At the HSE06 on r2SCAN geometries level, an O atom (bonded to 3 Ga; 3.02 Å from the defect) at an O vacancy (charge 0; the missing O was bonded to 3 Ga; nearest metals Ga at 1.4 Å, Ga at 1.6 Å, Ga at 2.8 Å, Ga at 3.2 Å and Ga at 3.4 Å) in a-InGaO (In:Ga = 1:5) (remark: such values missed their lab check; a learned potential made the glass) shows a quadrupole coupling C_Q of ¹⁷O of 5.07 MHz. At the r2SCAN with semicore states level, an O atom (bonded to 2 In and 1 Ga at 1.86 to 2.11 Å) in a-InGaO (In:Ga = 2:1) (defect-free, quenched sample 8) (remark: such values missed their lab check; a learned potential made the glass) shows a quadrupole coupling C_Q of ¹⁷O of 3.56 MHz. According to LAK on r2SCAN geometries, an O atom (bonded to 2 In and 1 Ga at 1.86 to 2.14 Å) (the 2nd highest in coupling of 3 such) in non-crystalline In–Ga–Zn oxide with [In]:[Ga]:[Zn] = 2:3:1 (defect-free, quenched sample 3) (remark: such values missed their lab check; a learned potential made the glass) has a quadrupole coupling C_Q of ¹⁷O of 4.00 MHz. At the r2SCAN meta-GGA level, an O atom (bonded to 3 In and 1 Zn; 3.96 Å from the defect) at interstitial H (charge -1; as a hydroxyl; nearest metals Ga at 2.3 Å, Zn at 2.6 Å, In at 2.7 Å, Ga at 2.7 Å and Ga at 3.0 Å) in non-crystalline In–Ga–Zn oxide with [In]:[Ga]:[Zn] = 3:2:1 (remark: such values missed their lab check; a learned potential made the glass; it may ionize in a larger cell; metals trap two of the electrons, and in HSE06 such forms are almost never as stable as charge +1; the sign means little, as η is near 1) shows a quadrupole coupling C_Q of ¹⁷O of 2.46 MHz and a field-gradient asymmetry η of 0.93. At the r2SCAN meta-GGA level, an O atom (bonded to 1 In and 3 Zn; 3.25 Å from the defect) at interstitial H (charge -1; as H on metal; nearest metals Zn at 1.6 Å, Zn at 1.7 Å, In at 2.8 Å, Zn at 2.8 Å and Zn at 3.3 Å) in amorphous In-Zn oxide (In:Zn = 1:2) (remark: such values missed their lab check; a learned potential made the glass; usually not the lowest form at this charge) shows a quadrupole coupling C_Q of ¹⁷O of -1.37 MHz and a field-gradient asymmetry η of 0.23. At the HSE06 on r2SCAN geometries level, an O atom (bonded to 1 Ga and 3 Zn; 2.95 Å from the defect) at an O vacancy (charge +2; the missing O was bonded to 1 Ga and 3 Zn; nearest metals Zn at 2.3 Å, Zn at 2.4 Å, Zn at 2.5 Å, Ga at 3.1 Å and Zn at 3.4 Å) in a-GaZnO (Ga:Zn = 1:5) (remark: such values missed their lab check; a learned potential made the glass; includes a lasting rearrangement of the glass) shows a quadrupole coupling C_Q of ¹⁷O of 4.44 MHz. According to HSE06 on r2SCAN geometries, an O atom (neighbours Zn at 1.92 Å (which has 4 O), Zn at 2.00 Å (4 O), Ga at 2.04 Å (5 O), Ga at 2.05 Å (5 O); 3.74 Å from the defect) at interstitial H (charge -1; as H on metal; nearest metals Ga at 1.5 Å, Ga at 2.6 Å, Ga at 2.8 Å, Ga at 3.1 Å and Zn at 3.1 Å) in a-GaZnO (Ga:Zn = 2:1) (remark: such values missed their lab check; a learned potential made the glass; usually not the lowest form at this charge; includes a lasting rearrangement of the glass) has a quadrupole coupling C_Q of ¹⁷O of -2.11 MHz and a field-gradient asymmetry η of 0.72. At the r2SCAN meta-GGA level, an O atom (bonded to 2 In and 2 Ga; 3.09 Å from the defect) at interstitial H (charge -1; as H on metal; nearest metals Ga at 1.7 Å, Ga at 1.9 Å, In at 3.3 Å, Ga at 3.4 Å and Ga at 3.4 Å) in a-InGaO (In:Ga = 1:2) (remark: such values missed their lab check; a learned potential made the glass; usually not the lowest form at this charge) shows a quadrupole coupling C_Q of ¹⁷O of -3.56 MHz and a field-gradient asymmetry η of 0.78. According to LAK on r2SCAN geometries, an O atom (bonded to 3 Ga; 3.90 Å from the defect) at an O vacancy (charge 0; the missing O was bonded to 3 Ga; nearest metals Ga at 1.6 Å, Ga at 1.7 Å, Ga at 2.3 Å, Ga at 3.2 Å and Ga at 3.3 Å) in a-GaZnO (Ga:Zn = 5:1) (remark: such values missed their lab check; a learned potential made the glass; includes a lasting rearrangement of the glass) has a quadrupole coupling C_Q of ¹⁷O of 5.51 MHz. At the HSE06 on r2SCAN geometries level, an O atom (bonded to 3 In; 2.84 Å from the defect) at an O vacancy holding one H (charge -1; as H on metal; the missing O was bonded to 1 In and 2 Ga; nearest metals Ga at 2.0 Å, Ga at 2.2 Å, In at 2.3 Å, In at 2.8 Å and In at 3.5 Å) in amorphous In-Ga oxide (In:Ga = 1:1) (remark: such values missed their lab check; a learned potential made the glass; metals trap two of the electrons, and in HSE06 such forms are almost never as stable as charge +1; includes a lasting rearrangement of the glass) shows a quadrupole coupling C_Q of ¹⁷O of 6.13 MHz. At the LAK on r2SCAN geometries level, an O atom (bonded to 1 Ga and 2 Zn; 1.85 Å from the defect) at interstitial H (charge +1; as a hydroxyl; nearest metals Ga at 2.4 Å, Ga at 2.4 Å, Zn at 2.5 Å, Zn at 2.6 Å and Zn at 2.9 Å) in a-GaZnO (Ga:Zn = 1:1) (remark: such values missed their lab check; a learned potential made the glass; the sign means little, as η is near 1) shows a quadrupole coupling C_Q of ¹⁷O of -4.19 MHz. At the LAK on r2SCAN geometries level, an O atom (bonded to 1 In and 2 Ga; 3.03 Å from the defect) at an O vacancy with one H 3.5 Å away (charge -1; as H on metal; the missing O was bonded to 3 In and 1 Ga; the metals nearest to the vacant site are In at 1.6 Å, In at 1.8 Å, In at 2.2 Å, Zn at 3.5 Å and Ga at 3.6 Å) in amorphous InGaZnO4 (remark: such values missed their lab check; a learned potential made the glass; metals trap two of the electrons, and in HSE06 such forms are almost never as stable as charge +1) shows a quadrupole coupling C_Q of ¹⁷O of 5.83 MHz. At the LAK on r2SCAN geometries level, an O atom (bonded to 4 Zn; 3.70 Å from the defect) at an O vacancy with one H 3.7 Å away (charge +1; as H on metal; the missing O was bonded to 3 In and 2 Zn; the metals nearest to the vacant site are Zn at 2.2 Å, In at 2.2 Å, In at 2.3 Å, In at 2.5 Å and Zn at 2.5 Å) in non-crystalline In–Ga–Zn oxide with [In]:[Ga]:[Zn] = 2:1:3 (remark: such values missed their lab check; a learned potential made the glass; the sign means little, as η is near 1) shows a quadrupole coupling C_Q of ¹⁷O of -1.78 MHz. At the r2SCAN meta-GGA level, an O atom (bonded to 2 Ga and 1 Zn; 2.75 Å from the defect) at an O vacancy holding one H (charge -1; as H on metal; the missing O was bonded to 1 Ga and 3 Zn; nearest metals Zn at 1.8 Å, Zn at 1.9 Å, Zn at 1.9 Å, Ga at 2.3 Å and Zn at 3.2 Å) in a-GaZnO (Ga:Zn = 1:2) (remark: such values missed their lab check; a learned potential made the glass; metals trap two of the electrons, and in HSE06 such forms are almost never as stable as charge +1) shows a quadrupole coupling C_Q of ¹⁷O of 5.39 MHz and a field-gradient asymmetry η of 0.84. According to r2SCAN meta-GGA, an O atom (bonded to 3 In and 1 Zn; 3.03 Å from the defect) at an O vacancy holding one H (charge -1; as H on metal; the missing O was bonded to 1 In and 2 Zn; nearest metals Zn at 1.7 Å, In at 1.9 Å, Zn at 2.0 Å, Zn at 3.1 Å and Zn at 3.4 Å) in a-InZnO (In:Zn = 1:1) (remark: such values missed their lab check; a learned potential made the glass; it may ionize in a larger cell; metals trap two of the electrons, and in HSE06 such forms are almost never as stable as charge +1) has a quadrupole coupling C_Q of ¹⁷O of -2.36 MHz and a field-gradient asymmetry η of 0.38. According to HSE06 on r2SCAN geometries, an O atom (bonded to 2 In, 1 Ga and 1 Zn; 2.72 Å from the defect) at interstitial H (charge -1; as H on metal; nearest metals In at 1.9 Å, In at 2.1 Å, Ga at 2.8 Å, In at 3.0 Å and Ga at 3.0 Å) in amorphous In-Ga-Zn oxide (In:Ga:Zn = 1:4:1) (remark: such values missed their lab check; a learned potential made the glass; usually not the lowest form at this charge; the sign means little, as η is near 1) has a quadrupole coupling C_Q of ¹⁷O of 2.63 MHz. According to r2SCAN meta-GGA, an O atom (bonded to 2 In and 2 Zn; 3.37 Å from the defect) at interstitial H (charge +1; as a hydroxyl; nearest metals Zn at 2.3 Å, In at 2.6 Å, In at 2.7 Å, In at 2.7 Å and In at 2.8 Å) in amorphous In-Zn oxide (In:Zn = 2:1) (remark: such values missed their lab check; a learned potential made the glass; the structure isn't a minimum in HSE06) has a quadrupole coupling C_Q of ¹⁷O of -2.13 MHz and a field-gradient asymmetry η of 0.69. At the LAK on r2SCAN geometries level, an O atom (bonded to 3 In; 2.65 Å from the defect) at an O vacancy holding one H (charge -1; as H on metal; the missing O was bonded to 1 In, 2 Ga and 1 Zn; nearest metals Ga at 1.6 Å, Ga at 1.6 Å, Zn at 2.1 Å, In at 2.1 Å and In at 3.7 Å) in amorphous In-Ga-Zn oxide (In:Ga:Zn = 2:1:1) (remark: such values missed their lab check; a learned potential made the glass; it may ionize in a larger cell; metals trap two of the electrons, and in HSE06 such forms are almost never as stable as charge +1) shows a quadrupole coupling C_Q of ¹⁷O of -2.87 MHz.